Relaxed structures from a DFT study of interstitial Na at the perfect screw dislocation in CdTe (F-43m)

They can include metastable forms and reference structures, such as a clean host or a free molecule. Learned potentials proposed many of the starting structures, and made any amorphous part.

The defect in the dipole's cell (Cd288NaTe288, charge -1), relaxed in r2SCAN:
577
Lattice="24.4714 -22.6404 2.3182 23.7863 22.6404 -2.3204 0 0 18.5481" pbc="T T T"
Te 14.29 10.795 -1.077
Cd 33.041 11.861 -0.892
Cd 30.34 8.1 -0.807
Cd 16.967 11.702 -0.762
Te 27.677 7.121 -0.666
Te 30.357 10.93 -0.716
Te 16.963 14.533 -0.678
Cd 22.306 7.979 -0.641
Te 22.321 10.816 -0.622
Cd 24.985 11.793 -0.602
Cd 19.606 15.525 -0.463
Cd 27.643 15.603 -0.501
Te 24.979 14.626 -0.44
Te 19.499 18.367 -0.17
Te 27.586 18.431 -0.209
Cd 22.18 19.315 -0.112
Te 2.281 -0.463 0.253
Cd 4.941 0.516 0.297
Cd 45.157 0.404 0.379
Cd 14.447 -3.308 0.481
Te 42.466 -0.598 0.514
Te 10.299 -0.435 0.518
Te 4.902 3.343 0.561
Cd 39.733 4.211 0.773
Cd 7.569 4.295 0.757
Te 7.574 7.131 0.812
Te 36.45 -4.19 0.886
Cd 37.096 0.365 0.887
Te 37.076 3.22 1.049
Te 39.734 7.043 0.989
Cd 36.142 -6.988 1.14
Cd 10.261 8.024 1.09
Cd 34.388 8.057 1.247
Cd 12.959 11.744 1.224
Te 12.946 3.243 1.297
Cd 11.923 -6.953 1.419
Cd 12.92 0.406 1.409
Te 15.624 6.999 1.377
Te 34.377 10.892 1.403
Cd 15.631 4.16 1.542
Cd 31.668 4.354 1.5
Te 31.692 7.175 1.498
Te 9.253 -7.942 1.625
Te 34.359 -0.307 1.565
Cd 18.3 7.934 1.577
Te 18.313 10.769 1.559
Cd 29.004 11.849 1.618
Te 11.929 -4.12 1.734
Cd 34.115 -3.086 1.745
Te 20.991 3.244 1.728
Te 29.017 3.365 1.72
Te 23.661 7.061 1.68
Cd 26.324 8.04 1.657
Te 26.338 10.873 1.708
Cd 20.974 11.749 1.692
Te 18.344 -0.574 1.846
Cd 23.65 4.228 1.777
Te 20.969 14.586 1.835
Te 29.001 14.68 1.798
Cd 29.005 0.543 1.923
Cd 23.634 15.554 1.891
Cd 6.462 -3.226 1.993
Na 40.523 -2.62 2.014
Te 26.37 -0.465 2.02
Cd 20.997 0.414 1.959
Cd 26.219 19.367 2.125
Te 23.557 18.382 2.175
Cd 26.476 -3.276 2.439
Te 23.838 -4.277 2.455
Te 31.742 -4.241 2.5
Cd 18.51 -3.356 2.511
Te 6.283 -0.437 2.599
Cd 0.93 0.472 2.59
Te 46.522 -0.514 2.665
Cd 23.998 -18.424 2.849
Cd 23.951 -7.1 2.777
Te 15.861 -4.301 2.806
Cd 8.932 0.537 2.841
Te 21.326 -19.401 2.921
Te 21.289 -8.066 2.857
Te 29.34 -7.989 2.853
Cd 41.132 0.516 2.915
Te 23.999 -15.588 2.974
Cd 26.67 -14.622 2.981
Te 26.676 -11.783 2.952
Cd 21.302 -10.899 2.987
Cd 29.349 -10.833 3.033
Cd 32.03 -7.091 2.959
Cd 18.631 -14.676 3.1
Cd 15.925 -7.118 3.113
Te 41.075 3.308 3.105
Te 8.921 3.361 3.086
Te 18.63 -11.842 3.159
Te 38.378 -0.549 3.249
Te 34.736 -11.771 3.261
Cd 37.574 -3.387 3.319
Cd 38.401 8.024 3.332
Cd 35.745 4.247 3.381
Te 11.599 7.054 3.434
Cd 13.264 -10.8 3.518
Te 37.447 -8.053 3.467
Te 35.726 7.084 3.542
Cd 11.598 4.211 3.582
Te 14.292 10.791 3.568
Te 13.258 -7.964 3.694
Cd 14.286 7.953 3.676
Cd 33.043 11.861 3.744
Te 14.3 -0.658 3.845
Te 33.04 3.427 3.794
Cd 30.342 8.098 3.831
Cd 40.103 -7.135 3.945
Cd 32.981 0.617 3.911
Te 16.963 3.192 3.884
Te 19.644 6.998 3.904
Te 30.359 10.928 3.921
Cd 16.968 11.706 3.866
Cd 7.892 -7.015 3.969
Cd 19.629 4.161 4.03
Cd 27.663 4.29 4.04
Te 27.679 7.121 3.971
Cd 22.306 7.982 3.992
Te 22.321 10.818 4.009
Cd 24.986 11.793 4.032
Te 16.972 14.539 3.953
Cd 16.945 0.346 4.12
Te 25.008 3.304 4.103
Cd 27.646 15.605 4.133
Cd 10.467 -3.172 4.172
Te 24.981 14.627 4.195
Cd 19.633 15.485 4.173
Te 7.822 -4.178 4.273
Te 22.368 -0.517 4.302
Te 30.371 -0.413 4.252
Cd 25.016 0.477 4.324
Te 27.582 18.433 4.416
Te 40.062 -4.34 4.544
Te 19.609 18.316 4.539
Cd 22.257 19.333 4.53
Cd 42.757 -3.365 4.594
Te 19.857 -4.309 4.843
Te 27.825 -4.238 4.776
Cd 22.502 -3.324 4.758
Cd 30.437 -3.195 4.808
Te 2.279 -0.464 4.889
Cd 4.939 0.514 4.934
Cd 45.16 0.433 5.005
Te 25.312 -8.024 5.107
Cd 14.448 -3.309 5.117
Te 42.487 -0.555 5.142
Te 25.356 -19.339 5.156
Cd 28.025 -18.369 5.2
Cd 19.941 -7.129 5.172
Cd 27.979 -7.065 5.153
Te 10.297 -0.437 5.154
Te 4.9 3.341 5.197
Cd 20 -18.441 5.257
Te 28.026 -15.533 5.302
Cd 22.655 -14.655 5.298
Te 22.656 -11.819 5.304
Cd 25.326 -10.86 5.265
Te 33.417 -7.957 5.338
Te 19.981 -15.608 5.408
Cd 30.699 -14.578 5.437
Te 30.712 -11.737 5.369
Te 17.276 -8.065 5.424
Cd 7.567 4.29 5.394
Te 7.572 7.126 5.449
Cd 17.285 -10.896 5.487
Cd 39.758 4.249 5.487
Cd 33.398 -10.812 5.556
Cd 37.136 0.53 5.641
Te 39.745 7.078 5.637
Te 36.333 -4.309 5.726
Te 37.069 3.344 5.715
Cd 10.259 8.016 5.728
Te 14.602 -11.781 5.81
Cd 36.133 -7.18 5.794
Te 12.945 3.241 5.933
Cd 34.387 8.055 5.885
Cd 12.959 11.731 5.876
Cd 12.918 0.405 6.045
Te 15.624 6.994 6.014
Te 34.377 10.892 6.041
Cd 11.925 -6.954 6.055
Cd 31.678 4.34 6.132
Te 31.695 7.165 6.133
Te 34.39 -0.202 6.246
Cd 15.631 4.156 6.178
Cd 18.298 7.933 6.21
Te 18.314 10.767 6.187
Te 9.255 -7.942 6.26
Te 23.661 7.059 6.312
Cd 26.324 8.039 6.293
Te 26.339 10.873 6.341
Cd 20.978 11.735 6.332
Cd 29.005 11.85 6.252
Te 11.93 -4.121 6.369
Te 20.992 3.242 6.362
Te 29.022 3.362 6.355
Cd 23.65 4.226 6.412
Te 29.004 14.682 6.431
Te 18.343 -0.574 6.482
Te 20.98 14.568 6.484
Cd 23.637 15.555 6.527
Cd 6.459 -3.228 6.625
Cd 34.142 -2.922 6.621
Cd 20.997 0.411 6.594
Cd 29.015 0.541 6.563
Te 26.377 -0.465 6.656
Te 23.59 18.382 6.826
Cd 26.245 19.371 6.765
Te 23.849 -4.272 7.092
Cd 18.509 -3.356 7.148
Cd 38.7 -3.404 7.05
Cd 26.49 -3.276 7.077
Te 31.782 -4.226 7.154
Te 6.282 -0.439 7.236
Cd 0.932 0.479 7.229
Te 46.527 -0.502 7.292
Cd 23.955 -7.095 7.414
Te 15.861 -4.301 7.443
Cd 24.011 -18.412 7.487
Te 21.293 -8.059 7.494
Te 29.352 -7.974 7.493
Cd 41.113 0.389 7.533
Cd 8.931 0.534 7.477
Te 21.337 -19.378 7.561
Te 24.005 -15.577 7.611
Cd 26.676 -14.613 7.619
Te 26.682 -11.774 7.59
Cd 21.309 -10.891 7.625
Cd 32.048 -7.086 7.634
Cd 18.646 -14.66 7.743
Cd 29.354 -10.819 7.674
Te 41.103 3.232 7.746
Te 8.92 3.358 7.723
Te 18.636 -11.828 7.797
Cd 15.925 -7.118 7.751
Te 38.458 -0.614 7.823
Te 34.734 -11.78 7.9
Cd 38.406 8.036 7.985
Cd 35.728 4.284 8.076
Te 11.598 7.048 8.072
Cd 13.264 -10.8 8.157
Te 37.446 -8.078 8.153
Cd 11.597 4.206 8.22
Te 35.723 7.114 8.196
Te 14.297 10.776 8.212
Te 13.257 -7.963 8.332
Cd 14.286 7.941 8.318
Cd 33.041 11.861 8.382
Te 14.297 -0.66 8.482
Te 16.962 3.189 8.521
Te 33.029 3.441 8.451
Te 19.646 6.99 8.534
Cd 30.342 8.098 8.463
Cd 16.976 11.682 8.508
Cd 40.119 -7.165 8.592
Cd 7.896 -7.014 8.605
Cd 32.975 0.635 8.622
Te 27.678 7.121 8.607
Cd 22.308 7.97 8.629
Te 22.329 10.805 8.645
Te 30.357 10.929 8.557
Te 16.986 14.509 8.598
Te 25.006 3.306 8.738
Cd 19.628 4.154 8.664
Cd 27.664 4.29 8.674
Cd 24.99 11.791 8.668
Cd 10.47 -3.172 8.807
Cd 16.943 0.343 8.756
Te 24.991 14.624 8.828
Cd 19.631 15.5 8.809
Cd 27.653 15.605 8.769
Te 7.825 -4.178 8.904
Te 22.368 -0.515 8.938
Te 30.369 -0.418 8.895
Cd 25.017 0.478 8.957
Te 19.621 18.326 9.139
Te 27.605 18.434 9.054
Te 40.128 -4.395 9.216
Cd 42.733 -3.348 9.181
Cd 22.261 19.332 9.169
Te 27.836 -4.236 9.417
Cd 22.504 -3.322 9.392
Te 19.859 -4.307 9.479
Cd 30.456 -3.204 9.463
Te 2.284 -0.46 9.526
Cd 45.169 0.432 9.645
Cd 4.943 0.517 9.572
Te 25.311 -8.023 9.744
Te 25.363 -19.333 9.795
Cd 28.031 -18.364 9.837
Cd 19.943 -7.127 9.809
Cd 27.977 -7.063 9.791
Cd 14.445 -3.31 9.755
Te 42.511 -0.557 9.788
Te 10.296 -0.438 9.791
Te 4.903 3.344 9.835
Cd 19.99 -18.446 9.902
Te 28.03 -15.529 9.939
Cd 22.656 -14.655 9.937
Te 22.657 -11.819 9.941
Cd 25.326 -10.859 9.902
Te 19.983 -15.611 10.048
Te 30.717 -11.732 10.005
Te 33.44 -7.951 9.987
Te 36.301 -4.241 10.01
Cd 7.57 4.294 10.031
Cd 30.702 -14.573 10.074
Cd 17.288 -10.892 10.128
Te 17.278 -8.061 10.062
Cd 39.765 4.207 10.094
Te 7.573 7.129 10.085
Cd 33.404 -10.802 10.193
Cd 37.131 0.424 10.221
Te 37.084 3.265 10.333
Te 39.743 7.043 10.271
Cd 36.129 -7.015 10.446
Cd 10.261 8.019 10.365
Te 14.604 -11.771 10.452
Cd 34.381 8.068 10.54
Cd 12.955 11.75 10.5
Te 12.944 3.238 10.571
Cd 11.923 -6.953 10.693
Cd 12.917 0.402 10.683
Te 15.624 6.988 10.657
Te 34.374 10.902 10.684
Cd 15.63 4.151 10.818
Cd 31.662 4.358 10.781
Te 31.688 7.18 10.774
Cd 18.305 7.908 10.847
Te 18.328 10.739 10.82
Te 9.252 -7.941 10.9
Te 34.396 -0.286 10.897
Cd 26.322 8.04 10.929
Cd 29.002 11.851 10.89
Te 11.926 -4.12 11.008
Te 20.989 3.245 11.001
Te 29.015 3.361 10.994
Cd 23.649 4.227 11.049
Te 23.659 7.06 10.955
Te 26.336 10.874 10.982
Cd 20.986 11.725 10.966
Te 18.342 -0.574 11.118
Te 20.998 14.556 11.102
Te 29 14.683 11.075
Cd 20.995 0.414 11.229
Cd 29.009 0.539 11.201
Cd 23.65 15.551 11.161
Cd 6.478 -3.224 11.262
Cd 34.231 -3.054 11.29
Te 26.371 -0.464 11.293
Cd 26.269 19.375 11.399
Te 23.62 18.379 11.451
Cd 38.508 -3.441 11.569
Te 23.846 -4.274 11.727
Cd 26.486 -3.276 11.709
Te 31.789 -4.223 11.816
Cd 18.507 -3.356 11.782
Te 46.536 -0.502 11.934
Te 6.285 -0.436 11.874
Cd 0.939 0.479 11.868
Cd 24.015 -18.408 12.125
Te 21.292 -8.063 12.131
Te 29.345 -7.98 12.129
Cd 23.954 -7.098 12.051
Te 15.859 -4.301 12.08
Cd 8.933 0.538 12.115
Te 21.347 -19.377 12.199
Te 24.007 -15.574 12.25
Te 26.681 -11.774 12.227
Cd 41.107 0.364 12.155
Cd 26.678 -14.612 12.256
Cd 21.306 -10.896 12.263
Cd 29.354 -10.822 12.309
Cd 32.036 -7.077 12.259
Cd 18.637 -14.671 12.381
Te 18.634 -11.837 12.434
Cd 15.925 -7.117 12.389
Te 38.451 -0.643 12.447
Te 41.099 3.213 12.377
Te 8.921 3.362 12.361
Te 34.735 -11.779 12.537
Cd 38.406 8.019 12.612
Cd 35.746 4.245 12.682
Te 11.598 7.05 12.709
Cd 13.264 -10.796 12.799
Te 37.437 -8.06 12.763
Te 35.728 7.083 12.825
Te 14.288 10.788 12.844
Cd 11.599 4.208 12.857
Te 13.256 -7.96 12.971
Cd 14.283 7.952 12.953
Cd 33.039 11.865 13.026
Te 14.299 -0.659 13.12
Te 33.034 3.44 13.077
Cd 30.336 8.105 13.105
Cd 16.978 11.656 13.128
Cd 40.107 -7.16 13.211
Cd 7.892 -7.013 13.245
Cd 32.98 0.634 13.218
Te 16.964 3.189 13.161
Te 19.645 6.994 13.184
Te 27.674 7.122 13.245
Te 30.355 10.934 13.196
Te 17.009 14.48 13.183
Cd 19.63 4.157 13.307
Cd 27.658 4.292 13.31
Cd 22.306 7.977 13.271
Te 22.321 10.813 13.295
Cd 24.985 11.792 13.31
Cd 10.467 -3.17 13.449
Cd 16.945 0.343 13.395
Te 25.003 3.305 13.376
Cd 19.649 15.473 13.424
Cd 27.644 15.607 13.412
Te 30.369 -0.413 13.53
Te 24.981 14.625 13.477
Te 7.822 -4.177 13.551
Te 22.362 -0.516 13.573
Cd 25.01 0.478 13.592
Te 40.081 -4.372 13.707
Cd 42.7 -3.351 13.747
Te 19.671 18.309 13.664
Te 27.588 18.434 13.709
Cd 22.303 19.34 13.787
Cd 22.496 -3.324 14.024
Te 19.852 -4.311 14.115
Te 27.822 -4.238 14.053
Cd 30.435 -3.199 14.097
Te 2.287 -0.459 14.168
Cd 4.944 0.52 14.211
Cd 45.154 0.424 14.274
Te 25.366 -19.332 14.433
Te 25.309 -8.025 14.382
Cd 19.94 -7.131 14.445
Cd 27.976 -7.065 14.428
Cd 14.447 -3.308 14.392
Te 42.497 -0.57 14.429
Te 10.298 -0.435 14.429
Cd 19.982 -18.457 14.534
Cd 28.033 -18.363 14.475
Cd 25.324 -10.861 14.54
Te 4.904 3.346 14.473
Te 28.03 -15.528 14.577
Cd 22.651 -14.659 14.574
Te 22.656 -11.822 14.579
Te 30.715 -11.733 14.642
Te 33.432 -7.952 14.615
Te 36.277 -4.239 14.64
Te 19.981 -15.62 14.684
Cd 30.703 -14.573 14.71
Te 17.275 -8.068 14.698
Cd 39.765 4.199 14.717
Cd 7.571 4.295 14.669
Te 7.573 7.13 14.723
Cd 17.285 -10.898 14.763
Cd 33.401 -10.8 14.826
Cd 37.142 0.414 14.828
Te 39.742 7.036 14.905
Te 37.086 3.255 14.965
Cd 10.261 8.02 15.002
Te 14.602 -11.785 15.086
Cd 36.123 -7.022 15.061
Cd 12.945 11.765 15.133
Te 12.946 3.242 15.209
Cd 34.388 8.051 15.166
Cd 11.922 -6.95 15.332
Cd 12.92 0.405 15.321
Te 15.625 6.996 15.29
Te 34.377 10.889 15.317
Cd 31.666 4.355 15.406
Te 31.689 7.177 15.408
Te 9.252 -7.938 15.539
Te 34.391 -0.251 15.516
Cd 15.632 4.158 15.454
Cd 18.3 7.932 15.491
Te 18.311 10.766 15.474
Cd 29.001 11.851 15.53
Te 11.928 -4.118 15.646
Te 20.991 3.243 15.641
Te 29.015 3.366 15.628
Te 23.659 7.06 15.593
Cd 26.322 8.039 15.569
Te 26.336 10.873 15.62
Cd 20.971 11.745 15.611
Cd 23.649 4.227 15.689
Te 29 14.682 15.711
Cd 34.178 -3.008 15.823
Te 18.343 -0.575 15.757
Cd 28.999 0.545 15.827
Te 20.963 14.58 15.766
Cd 23.626 15.551 15.803
Cd 6.464 -3.227 15.907
Te 26.363 -0.464 15.927
Cd 20.996 0.412 15.869
Cd 38.577 -3.464 16.097
Te 23.566 18.379 16.116
Cd 26.226 19.365 16.052
Cd 26.466 -3.275 16.339
Te 23.831 -4.278 16.362
Te 31.781 -4.218 16.446
Cd 18.508 -3.357 16.421
Te 6.286 -0.436 16.512
Cd 0.929 0.481 16.505
Te 46.523 -0.502 16.57
Cd 23.949 -7.101 16.687
Te 15.86 -4.302 16.717
Te 21.342 -19.383 16.834
Cd 24.01 -18.412 16.76
Te 21.287 -8.067 16.768
Te 29.348 -7.978 16.767
Cd 41.074 0.36 16.779
Cd 8.934 0.538 16.752
Te 24.005 -15.577 16.886
Cd 26.676 -14.614 16.893
Te 26.682 -11.775 16.865
Cd 21.303 -10.899 16.899
Cd 29.355 -10.822 16.946
Cd 32.039 -7.075 16.888
Cd 18.635 -14.677 17.014
Cd 15.924 -7.119 17.025
Te 41.092 3.206 17.01
Te 8.922 3.362 16.998
Te 18.631 -11.843 17.071
Te 38.436 -0.679 17.072
Te 34.731 -11.778 17.17
Cd 38.402 8.024 17.24
Cd 35.748 4.237 17.313
Te 11.6 7.054 17.346
Cd 13.263 -10.8 17.43
Te 37.437 -8.046 17.391
Cd 11.599 4.212 17.494
Te 35.728 7.076 17.459
Te 13.256 -7.965 17.606
Cd 14.285 7.958 17.586
Te 33.031 3.449 17.711
Cd 40.149 -7.224 17.794
Te 14.3 -0.658 17.757
Cd 32.958 0.646 17.835
Te 16.964 3.191 17.797
Te 19.644 6.998 17.819
Cd 7.891 -7.012 17.883
Cd 19.629 4.16 17.944
Cd 27.662 4.291 17.949
Cd 16.946 0.345 18.032
Te 25.006 3.304 18.015
Cd 10.468 -3.17 18.086
Te 40.086 -4.463 18.229
Te 7.823 -4.176 18.188
Cd 42.719 -3.468 18.227
Te 22.366 -0.517 18.213
Te 30.353 -0.407 18.159
Cd 25.014 0.477 18.233
Te 27.797 -4.245 18.683
Cd 22.498 -3.324 18.667
Cd 30.397 -3.193 18.708
Te 19.854 -4.311 18.754
Te 25.304 -8.03 19.018
Te 25.363 -19.331 19.07
Cd 28.031 -18.362 19.113
Cd 19.94 -7.131 19.083
Cd 27.971 -7.07 19.062
Cd 19.977 -18.462 19.165
Te 28.032 -15.526 19.214
Cd 22.648 -14.664 19.21
Te 22.651 -11.827 19.216
Cd 25.32 -10.866 19.176
Te 33.455 -7.936 19.245
Te 19.977 -15.626 19.32
Cd 30.705 -14.568 19.347
Te 30.724 -11.726 19.279
Te 17.275 -8.067 19.335
Cd 17.285 -10.898 19.398
Cd 33.412 -10.789 19.461
Te 14.601 -11.783 19.72
